Formula; Symmetry; Case; Method; Remark; Result
trigonal zinc sulfide ZnS; P3m1, #156; +1% (10-10) biaxial strain; r²SCAN; -; "energy relative to the unstrained cell 1.708 meV/atom; mean in-plane stress, positive in tension 1.388 GPa"
CdHgZn2S4; P-42m; +3.6% shear strain between [110] and [001]; PBEsol; -; "energy relative to the unstrained cell 2.989 meV/atom; shear stress 1.213 GPa"
trigonal Ga2Al2N3P; P3m1, #156; +1.6% (0001) biaxial strain; PET-OMat-S (machine-learned potential); -; "energy relative to the unstrained cell 5.339 meV/atom; mean in-plane stress, positive in tension 4.022 GPa"
matlockite-type BaFCl; P4/nmm; +3.6% shear strain between [001] and [110]; PBEsol; -; "energy relative to the unstrained cell 1.876 meV/atom; shear stress 0.743 GPa"
In2AlP2As; P3m1; -4.5% biaxial strain in the (0001) plane; GFN1-xTB (tight binding); -; "energy relative to the unstrained cell 39.77 meV/atom; mean in-plane stress, positive in tension -5.980 GPa"
BaTiF6; R-3m; +1.2% uniaxial strain along [11-20]; PBEsol; -; "energy relative to the unstrained cell 0.433 meV/atom; uniaxial stress, positive in tension 0.806 GPa"
Mg2ScPd3; P4/mmm; -1.5% uniaxial strain along [110]; AM05; doubtful; energy relative to the unstrained cell 1.574 meV/atom
cubic BAs; -; +3.6% shear deformation between [110] and [001]; PET-OMat-S+D3(BJ) (machine-learned potential); -; "energy relative to the unstrained cell 7.750 meV/atom; shear stress 5.110 GPa"
trigonal indium aluminum nitride In2AlN3; P3m1, #156; -2% (0001) biaxial strain; PET-MAD-S 1.6 (machine-learned potential); -; "energy relative to the unstrained cell 11.50 meV/atom; mean in-plane stress, positive in tension -6.898 GPa"
monoclinic ZrTe2S6; C2/m, #12; (001) in-plane biaxial strain of -3%, no out-of-plane cell relaxation; r²SCAN+D3(BJ); -; "energy relative to the unstrained cell 12.57 meV/atom; mean in-plane stress, positive in tension -2.994 GPa"
tetragonal sodium silver aluminum sulfide NaAgAl2S4; I-4, #82; -2% (001) biaxial strain; PBEsol; -; "energy relative to the unstrained cell 2.444 meV/atom; mean in-plane stress, positive in tension -0.922 GPa"
hexagonal LiIO3; P63, #173; (0001) in-plane biaxial strain of +1.6%, no out-of-plane cell relaxation; PET-OMAD-S+D3(BJ) (machine-learned potential); -; "energy relative to the unstrained cell 2.827 meV/atom; mean in-plane stress, positive in tension 2.230 GPa"
tetragonal aluminum tin selenide Al2SnSe; I-42d, #122; (110) in-plane biaxial strain of +3%, no out-of-plane cell relaxation; TM; -; "energy relative to the unstrained cell 16.33 meV/atom; mean in-plane stress, positive in tension 3.348 GPa"
rhombohedral Al2B5N6P; R3m, #160; (0001) in-plane biaxial strain of +3%, no out-of-plane cell relaxation; r²SCAN; -; "energy relative to the unstrained cell 26.27 meV/atom; mean in-plane stress, positive in tension 16.58 GPa"
trigonal SrSbBiO6; P312, #149; -1.5% uniaxial strain parallel to [11-20]; r²SCAN; -; "energy relative to the unstrained cell 1.471 meV/atom; uniaxial stress, positive in tension -2.021 GPa"
tetragonal magnesium zinc oxide MgZnO2; P4/mmm, #123; -1.5% uniaxial strain parallel to [110]; rigid-ion Morse (force field); -; "energy relative to the unstrained cell 1.720 meV/atom; uniaxial stress, positive in tension -4.078 GPa"
tetragonal beryllium zinc sulfide BeZnS2; P-4m2, #115; +1.5% uniaxial strain parallel to [001]; PET-OMat-S (machine-learned potential); -; "energy relative to the unstrained cell 0.998 meV/atom; uniaxial stress, positive in tension 1.275 GPa"
monoclinic PtSSe; C2/m, #12; +2.4% (100) biaxial strain; vdW-DF-cx; -; "energy relative to the unstrained cell 13.27 meV/atom; mean in-plane stress, positive in tension 4.174 GPa"
trigonal Mg3STe2; P-3m1, #164; +2% (10-10) biaxial strain; LDA+SOC; -; "energy relative to the unstrained cell 6.173 meV/atom; mean in-plane stress, positive in tension 2.159 GPa"
rhombohedral In3Al2AsSb4; R3m, #160; -1.5% (0001) biaxial strain; PBEsol; -; "energy relative to the unstrained cell 4.583 meV/atom; mean in-plane stress, positive in tension -1.607 GPa"
monoclinic HfO2; P21/c; +4.5% shear strain between [100] and [010]; PBEsol; -; "energy relative to the unstrained cell 10.12 meV/atom; shear stress 6.277 GPa"
hexagonal lanthanum indium oxide LaInO3; P63/mmc, #194; -2.4% (0001) biaxial strain; PBEsol; -; "energy relative to the unstrained cell 11.94 meV/atom; mean in-plane stress, positive in tension -5.194 GPa"
orthorhombic ruthenium nitride RuN2; Pnnm, #58; +4.5% uniaxial strain parallel to [001]; LDA; -; "energy relative to the unstrained cell 20.31 meV/atom; uniaxial stress, positive in tension 17.02 GPa"
tetragonal AgIn2PSe2; I-4m2, #119; +1% (001) biaxial strain; PBEsol; -; "energy relative to the unstrained cell 0.922 meV/atom; mean in-plane stress, positive in tension 0.550 GPa"